First-principles data

- WTi₂SiC₄ (Pm), neutral W-site vacancy (site 2 of 2), 32-atom supercell: r2SCAN+SOC density of states N(E) averaged over approximately E_F ± 0.4 eV 0.267 states/eV per atom
- SrLa₅In₆ (Immm): BLYP density of states N(E) averaged over approximately E_F ± 0.4 eV 0.823 states/eV per atom
- Ti₃VAl₂C₂ (P-3m1), Ta substitutional on Ti (site 3 of 3), 5.56% Ta doping: mBEEF density of states N(E) averaged over approximately E_F ± 0.4 eV 0.421 states/eV per atom
- CoNi₂Cu (P4/mmm): r²SCAN density of states N(E) averaged over approximately E_F ± 0.4 eV 0.805 states/eV per atom, spin polarisation of the electronic states near the Fermi level -63.79 %, maximum site-projected spin moment 2.006 Bohr magnetons
- TiAg₃Zn₁₂ (P4/mmm), In substitutional on Ag (site 1 of 2), on 1 of 6 sublattice sites: r2SCAN+SOC density of states N(E) averaged over approximately E_F ± 0.4 eV 0.326 states/eV per atom
- Ir6InAl (P4/mmm): r²SCAN density of states N(E) averaged over approximately E_F ± 0.4 eV 0.902 states/eV per atom
- PtPdCu₆ (P4/mmm): r²SCAN density of states N(E) averaged over approximately E_F ± 0.4 eV 0.388 states/eV per atom
- ZrAu3 (Pmmn), neutral Au vacancy (site 1 of 2), 32-atom cell: r2SCAN+D3(BJ)-ATM density of states N(E) averaged over approximately E_F ± 0.4 eV 0.450 states/eV per atom